formula & symmetry & theory & result \\
\hline
PuAcRb₂Te₄ & P2/m & r²SCAN+rVV10 & nearest neighbours (Pu–Te) 3.19 Å; nearest neighbours (Ac–Te) 3.32 Å; nearest neighbours (Rb–Te) 3.61 Å \\
AgCo₄Ti₅ & P4/mmm & DFT-r2SCAN & nearest neighbours (Ti–Co) 2.56 Å; nearest neighbours (Ti–Ag) 2.91 Å \\
PaBa₂KSe₅ & Immm & r²SCAN+rVV10 & nearest neighbours (Pa–Se) 2.69 Å; nearest neighbours (Ba–Se) 3.19 Å; nearest neighbours (K–Se) 3.90 Å \\
Cu₄PdSr & P6̄m2 & DFT-r2SCAN & nearest neighbours (Cu–Cu) 2.52 Å; nearest neighbours (Pd–Cu) 2.57 Å; nearest neighbours (Sr–Cu) 3.02 Å \\
Sn₃PtK & I4mm & DFT-r2SCAN & nearest neighbours (Pt–Sn) 2.62 Å; nearest neighbours (K–Sn) 3.59 Å \\
MnYGe₃ & P6₃/mmc & DFT-r2SCAN & nearest neighbours (Mn–Ge) 2.52 Å; nearest neighbours (Y–Ge) 3.07 Å \\
Ag₃Mg₄Ge & R3̄m & DFT-r2SCAN & nearest neighbours (Mg–Ag) 2.81 Å; nearest neighbours (Mg–Ge) 2.87 Å \\
CuAl & Pnma & DFT-r2SCAN & nearest neighbours (Cu–Al) 2.49 Å \\